Computed values

Task: estimate the DFT-r2SCAN result for Al₈LaSr₃ (R3m).
Answer: shear modulus 43 GPa and Young's modulus 103 GPa

Task: estimate the DFT-r2SCAN result for Nd4Ni4In (Immm).
Answer: shear modulus 22 GPa and Young's modulus 61 GPa

Q: What does DFT-r2SCAN give for Zn₃IO₆ (R3)?
A: The shear modulus is 38 GPa and the Young's modulus is 104 GPa.

Q: What does r2SCAN+rVV10 give for Sc₂Te₃ (P2/m)?
A: The shear modulus is 25 GPa and the Young's modulus is 61 GPa.

Task: estimate the DFT-r2SCAN result for BeNiW (Ama2).
Answer: shear modulus 146 GPa and Young's modulus 370 GPa

Q: What does r2SCAN+rVV10 give for La4Pd2ThTe8 (P2)?
A: The shear modulus is 23 GPa and the Young's modulus is 61 GPa.

Q: What does DFT-r2SCAN give for HfTiPd2 (I4/mmm)?
A: The shear modulus is 49 GPa and the Young's modulus is 132 GPa.

Task: estimate the r2SCAN+rVV10 result for Ba₄GeP₄ (P-43n).
Answer: shear modulus 23 GPa and Young's modulus 59 GPa

Task: estimate the DFT-r2SCAN result for CdPd₅ (C2/m).
Answer: shear modulus 48 GPa and Young's modulus 130 GPa

Q: What does r2SCAN+rVV10 give for ε-InSe (P-6m2)?
A: The shear modulus is 15 GPa and the Young's modulus is 39 GPa.

Q: What does DFT-r2SCAN give for SnTiBO₃N (P3)?
A: The shear modulus is 28 GPa and the Young's modulus is 70 GPa.

Q: What does DFT-r2SCAN give for Al₂CS (I-42d)?
A: The shear modulus is 75 GPa and the Young's modulus is 186 GPa.

Task: estimate the r2SCAN+rVV10 result for AgYCa₂AsBr₅ (P-3m1).
Answer: shear modulus 12 GPa and Young's modulus 31 GPa

Q: What does r2SCAN+U+rVV10 give for MnAs2O4 (P21/c)?
A: The shear modulus is 13 GPa and the Young's modulus is 34 GPa.

Q: What does DFT-r2SCAN give for Ni₁₇Ti₆Si₇ (I4mm)?
A: The shear modulus is 105 GPa and the Young's modulus is 271 GPa.

Task: estimate the DFT-r2SCAN result for AlPd₅K₂As₂ (I4/mmm).
Answer: shear modulus 22 GPa and Young's modulus 55 GPa